First-principles data

Compound	Space group	System	Functional	Remark	Result
monoclinic Sc4Y3N7	C2/m, monoclinic	Ca at the Sc position (site 1 of 2), 1 of 12 replaced	PBEsol	-	unit-cell parameter a 10.93 angstrom; b-axis lattice constant 3.304 angstrom; unit cell dimension c 9.884 angstrom; average of the 6 shortest interatomic distances from the doping site 2.408 angstrom; per-atom volume change ΔV/V_0 1.171 %
tetragonal BaSrTiO4	I4mm, tetragonal	(100) facet, 9.8 Å thick film	HSE06	-	ionisation energy 4.7 eV
monoclinic ordered W0.5Mo0.5Te2	Cm, monoclinic	-	LDA	doubtful	effective mass of electrons 0.46 m_e
orthorhombic ordered W0.5Mo0.5	Imma, orthorhombic	(001) facet, 8.9 Å thick film	PBEsol	-	near-Fermi-level density of states (DOS, window half-width ≈ 0.2 eV) 0.856 states/eV per atom
CV2	-	(10-10) film, about 10 Å thick, with Ta for the outermost V	PBE	-	near-Fermi-level density of states (DOS, window half-width ≈ 0.2 eV) 0.729 states/eV per atom; largest on-site spin moment 0.000 μB
rhombohedral ZnGeSn2O6	R3, rhombohedral	-	PBEsol	-	direction-averaged optical dielectric constant 6.167; mean long-wavelength refractive index 2.483
monoclinic InGaAlAs3	Pm, monoclinic	Zn at the Al position (site 1 of 2), 1 of 4 replaced	MACE-MPA-0 (machine-learned potential)	-	energy of substitution 0.5 eV
monoclinic ordered Ge0.4Sn0.6	C2/m, monoclinic	-	r2SCAN	-	unit-cell parameter a 7.618 angstrom; b-axis lattice constant 4.398 angstrom; unit cell dimension c 18.15 angstrom